DFT results

At the r2SCAN+rVV10 level, the (2-12) Bi24PdSb7S48 surface [P1] shows a surface energy per unit area of 0.4 J m-2.

At the r2SCAN level, Cu6Cd3SnGe2S12 [I-42m] shows a volume per atom of 20 A^3/atom.

According to HSE06, the barium tin oxide Ba3SnO5 [P4/ncc] has a volume per atom of 20 A^3/atom.

At the r2SCAN level, the (10-10) surface plane of cadmium zinc oxide Cd5ZnO6 [P31m] shows a surface energy per unit area of 1.0 J m-2.

At the r2SCAN level, the thallium nickel oxide TlNi3O6 [C2/m] shows a magnetic moment of 0.0 Bohr magnetons per atom.

At the r2SCAN, with faces that a learned potential relaxed and DFT didn't level, the barium palladium silicide BaPd5Si12 [C2/m] shows a nanoparticle formation energy ΔE_f at a size of 5 nm, using slab models relaxed only with a machine-learned interatomic potential of -0.106 eV/atom.

According to r2SCAN+U, the (10-1) surface of CaMn3(P2O7)2 [P21/c] has a surface energy per unit area of 0.8 J m-2.

At the r2SCAN level, the (31-1) surface plane of manganese vanadium oxide Mn2V3O8 [C2/m] shows a surface energy per unit area of 0.8 J m-2.

According to r2SCAN+rVV10, the neptunium arsenide NpAs2 [P4/nmm] has a mass density of 9.89 g/cm^3, a formation energy ΔE_cp relative to the most competing phases of 38 meV/atom, a cohesive energy (E_coh) of 4.58 eV/atom and a DOS at E_F of 0.40 per eV per atom.

At the r2SCAN level, Li3Pd [Fm-3m] shows a shear modulus of 14 GPa and a modulus of elasticity in tension of 37 GPa.

According to r2SCAN+rVV10, CdAlSbS [Pca21] has an enthalpy of formation of -0.5 eV/atom.

At the HSE06 level, the lanthanum nickel antimonide LaNiSb2 [P4/nmm] shows a theoretical band-gap energy of 0.0 eV.

At the QSGW with the vertex level, ordered Ge0.125Si0.875 [P-43m] shows a vertex-corrected QSGW band gap of 1.18 eV and an E_g^dir (QSGW + vertex) of 1.18 eV.

According to r2SCAN, the (10-13) ordered Hf0.5Zr0.5AgGa surface [P-6m2] has a surface energy per unit area of 1.6 J m-2.

According to r2SCAN, the (101) surface plane of GdB2O4(OH) [P21] has a VBM depth below vacuum of 6.7 eV.

At the r2SCAN+U (on a learned potential's structures, which DFT didn't relax again where its forces were small, with any size correction from that potential's own relaxations) level, Mn3O2F4 [P42/mnm] shows a 3D migration barrier of interstitial H of 1.675 eV.

According to r2SCAN+U, the lithium iron scandium oxide Li2FeScO4 [Imma] has a maximum on-site magnetic moment of 4.00 μ_B, a saturation magnetisation μ_0M_s of 0.00 T and an energy by which FM order is favored over the best competing order of -6 meV per magnetic atom.

At the r2SCAN+rVV10 level, Ba2WO5 [Pnma] shows an elongation of the Wulff shape of 1.39, a Wulff shape flatness of 1.08, a Wulff area ratio A_{hkl}/A_total for the dominant form of 39 %, a weighted surface energy γ̄ (Wulff shape) of 0.78 J m-2, a formation energy ΔE_f for a 5 nm crystallite of -2.917 eV/atom and an equilibrium morphology sphericity of 0.902.

At the HSE06 level, K2SrTh2Mo6O24 [P-1] shows an enthalpy of formation of -2.4 eV/atom.

According to the study of doping limits (r2SCAN, against HSE06's band edges), the copper cadmium gallium sulfide CuCdGaS3 [Cm] has an n-type doping limit below the CBM of 0.14 eV and a p-type doping limit relative to the valence band maximum of -0.07 eV.

According to r2SCAN+rVV10, the bismuth indium sulfide Bi3In3S8 [R-3m] has a bulk modulus B of 61 GPa.

At the r2SCAN level, the (112) surface plane of palladium aluminum silicide Pd4AlSi [Pnma] shows a WF of 4.5 eV.

At the r2SCAN level, the titanium nitride Ti8N5 [R-3m] shows a mass density of 5.04 g/cm^3, a formation energy ΔE_cp relative to the most competing phases of 25 meV/atom, a cohesive energy (E_coh) of 6.32 eV/atom and a DOS at E_F of 0.61 per eV per atom.

At the r2SCAN level, Na2SiTeO6 [R3] shows a mass density of 4.35 g/cm^3, a formation energy ΔE_cp relative to the most competing phases of 24 meV/atom and a cohesive energy (E_coh) of 4.59 eV/atom.